First-principles data

DD-r2SCANH with spin-orbit coupling predicts that Li2BaTiO4 (space group No. 40) has a computed band-gap energy of 7.49 eV.

r2SCAN+rVV10 gives B2 RhZn a theoretical density of 10.62 g cm⁻³, an E_coh of 4.19 eV atom⁻¹ and a N(EF) of 0.462 per eV per atom.

r2SCAN+U+rVV10 predicts that Be2CrF6 (space group No. 14) has a theoretical density of 2.76 g cm⁻³ and an energy relative to the most stable decomposition products of 49 meV per atom.

r2SCAN+rVV10 gives UO(OH)Cl·H2O (space group No. 1) a formation energy of -1.92 eV atom⁻¹.